DFT results

amorphous InGaZnO4 generated with a cooling rate of 270 K/ps, O atom (bonded to 1 In, 1 Ga and 2 Zn; 2.95 Å from the defect) at interstitial H (charge -1; as a hydroxyl; nearest metals Zn at 2.4 Å, Zn at 2.4 Å, In at 2.5 Å, Ga at 2.6 Å and In at 2.6 Å)
functional: HSE06 on r²SCAN geometries
remark: such values missed their lab check; a learned potential made the glass; metals trap two of the electrons, and in HSE06 such forms are almost never as stable as charge +1
¹⁷O NMR quadrupolar coupling parameter C_Q: -2.48 MHz